Simulation summary

TM predicts that Sn2Be2PAs3 (space group No. 5) has a theoretical largest energy gap near the Fermi level of 0.856 eV and a theoretical HOMO-LUMO energy gap ΔEHL of 0.856 eV.
EAM (force field) predicts that CoMoTaTi (space group No. 216) has an incompressibility of 162 GPa.
PBEsol gives the (11-20) surface plane of GaPd2La (space group No. 194) (11.0 Å thick layer) a γ_surf of 1.22 J m-2.
LDA gives v_Si (q = 0) in IrMoSi (space group No. 62) (24-atom simulation cell) a density of states within about 0.4 eV of the Fermi energy of 0.682 states/eV per atom.
r²SCAN gives the (010) surface plane of CrCoP2 (space group No. 11) (7.7 Å thick layer) (remark: doubtful: it includes the strain energy of another functional's geometry) a γ_surf of 1.83 J m-2.
HSE06 predicts that the (110) surface plane of Zn4FeZr5 (space group No. 123) (9.2 Å thick layer) has a net spin moment of 0.37 μ_B/atom.
HSE06 gives Cu2ZnCdGa2S6 (space group P1) a Voigt–Reuss–Hill shear modulus of 31.53 GPa, a polycrystalline Young's modulus (Hill) of 82.53 GPa, an excess enthalpy over a mechanical mixture of Cm CuCdGaS3 and Cm CuZnGaS3 of -1.614 meV/atom, a VRH Poisson's ratio of 0.309, a longitudinal sound velocity vl (polycrystalline) of 5.106 km/s and a transverse elastic wave velocity in the polycrystal of 2.685 km/s.
HSE06 predicts that the (11-20) surface plane of LaCsSTe (space group No. 160) (11.2 Å thick layer) has a mean nearest-neighbour (NN) spacing of 3.052 angstrom, a distance between the top and bottom atomic planes of the slab of 10.04 angstrom and a minimum distance between any two atoms of 2.737 angstrom.
HSE06 predicts that v_O (q = 0) (next to 2 Fe and 1 Sc) in Fe2BiScO6 (space group No. 38) (30 atoms per supercell, pure elements as reference) (remark: not the ground state) has an E_form of 3.88 eV.
HISS predicts that the (100) surface plane of Cu8Pd (space group No. 139) (7.6 Å thick layer) has an electron work function of 4.24 eV.
HSE06 gives the (10-10) surface plane of AuYSi (space group No. 189) (6.0 Å thick layer) an electron work function of 3.11 eV.
MACE-MPA-0 (machine-learned potential) gives the (100) surface plane of Al2AgTi (space group No. 119) (9.7 Å thick layer) a γ_surf of 1.50 J m-2.
r2SCAN+rVV10 predicts that Ga substituting for Ge (next to 3 S) in Ge5SSe3Te (space group R3m) (1 in 20) has a theoretical largest energy gap near the Fermi level of 0.360 eV and a theoretical HOMO-LUMO energy gap ΔEHL of 0.000 eV.
LDA predicts that TaNb5In2 (space group I4/mmm) (remark: doubtful: it includes the strain energy of another functional's geometry) has an excess enthalpy over a mechanical mixture of P4/mmm Ta3In and P4/mmm Nb3In of -6.898 meV/atom.
PBEsol gives ZrGe2O6 (space group No. 162) (remark: doubtful) a CBM effective mass of 0.82 m₀.
PBEsol gives v_Pd (q = 0) (site 2 of 2) in InAu12Pd3 (space group No. 123) (32-atom simulation cell) a density of states within about 0.4 eV of the Fermi energy of 0.317 states/eV per atom.